First-principles data

When ZnIrHfY (F-43m, No. 216) is calculated with DFT-PBEsol (remark: without LO-TO splitting), the highest-frequency Γ mode without LO–TO splitting is 195 1/cm.
We ran DFT-PBEsol on Rb2MnF5Br (I4mm) and found that its ΔE<sub>f</sub> is -2.45 eV/atom.
When calcium indate (Cmcm, No. 63) (on the lattice of CaSc2O4) is calculated with DD-PBE0+SOC, the calculated min. direct gap is 4.480 eV. Experiment gives unstrained CaIn2O4 (Pnma) a band gap of 3.2 eV (powder, approximate, RuO2-loaded photocatalyst).
When ordered In<sub>0.75</sub>Al<sub>0.25</sub>As (R3m, No. 160) is calculated with SOGGA, the minimum optical phonon frequency ω<sub>min</sub> at the Γ point (imaginary modes negative) is 35.63 1/cm.
When Ta<sub>2</sub>ZrC (P6<sub>3</sub>/mmc, No. 194) (on the lattice of ZrW2C) is calculated with DFT-r2SCAN, the density of states within about 0.2 eV of the Fermi energy is 0.775 states/eV per atom.
We ran DFT-r2SCAN on MoRu3Al2 (Cmmm) and found that its density of states within about 0.2 eV of the Fermi energy is 0.323 states/eV per atom, its isotropically averaged Drude plasma energy is 3.703 eV and its direction-averaged resistivity scaling figure of merit (ρ<sub>0λ</sub>) is 18.59 10⁻¹⁶ Ω m².
We ran N12 on CuTi<sub>3</sub> (Pm-3n, No. 223) (on the lattice of Ti3Au) (remark: without LO-TO splitting) and found that its highest-frequency Γ mode without LO–TO splitting is 273 1/cm.
When silver aluminum sulfide (P3m1, No. 156) is calculated with PBEsol+D3(BJ), the calculated bandgap energy is 1.78 eV. Experiment gives AgAlS2 (chalcopyrite, I-42d) a band gap of 3.13 eV.